| Compound | System | Theory | Remark | Result |
|---|---|---|---|---|
| gaseous PtOF⁻ | triplet, anion of: fluorooxoplatinum | ωB97X-D3(BJ) | - | Hirshfeld charge of the platinum atom -0.10 e; Hirshfeld charge of the oxygen atom -0.46 e; Hirshfeld charge of the fluorine atom -0.44 e; Hirshfeld spin population on the Pt atom 1.09; Hirshfeld spin population on the O atom 0.81; Hirshfeld spin population on the F atom 0.10 |
| gaseous Pt(CO)2(SMe2) | name: dicarbonyl(dimethyl sulfide)platinum | ωB97X-D3(BJ) | - | Hirshfeld charge of the platinum atom 0.02 e; q_Hirshfeld per CO ligand -0.10 e; Hirshfeld charge on the dimethyl sulfide ligand 0.18 e |
| gaseous Pt(O2CH)2⁺ | doublet, cation of: bis(formato)platinum | ωB97X-D3(BJ) | - | Hirshfeld charge of the platinum atom 0.81 e; Hirshfeld charge on each formato ligand 0.10 e; Hirshfeld spin population on the Pt atom 0.76; Hirshfeld spin population on each formato ligand 0.12 |
| gaseous PtCl3⁻ | singlet, anion of: platinum trichloride | ωB97X-D3(BJ) | - | Hirshfeld charge of the platinum atom 0.16 e; minimum Hirshfeld charge on a single Cl atom -0.43 e; maximum Cl partial atomic charge (Hirshfeld) -0.31 e |
| gaseous PtBr4⁺ | quartet, cation of: platinum tetrabromide | ωB97X-D3(BJ) | a ground state's spin is unsure | Hirshfeld charge of the platinum atom 0.34 e; minimum Hirshfeld charge on a single Br atom 0.13 e; maximum Br partial atomic charge (Hirshfeld) 0.20 e; Hirshfeld spin population on the Pt atom 0.61; minimum Br atomic spin population (Hirshfeld) 0.54; maximum Hirshfeld spin population ρs(Br) 0.66 |
| gaseous Pt(allyl)2⁻ | doublet, rearranged, anion of: bis(allyl)platinum | ωB97X-D3(BJ) | the ion is at best metastable | Hirshfeld charge of the platinum atom -0.12 e; Hirshfeld spin population on the Pt atom 0.62 |
| gaseous Pt(CO) | name: carbonylplatinum | ωB97X-D3(BJ) | - | Hirshfeld charge of the platinum atom 0.06 e; CO ligand charge (Hirshfeld) -0.06 e |
| gaseous PtO(OH)2 | name: dihydroxooxoplatinum | ωB97X-D3(BJ) | - | Hirshfeld charge of the platinum atom 0.60 e; Hirshfeld charge on the terminal O atom bonded to the central Pt -0.32 e; Hirshfeld charge on each OH ligand -0.14 e |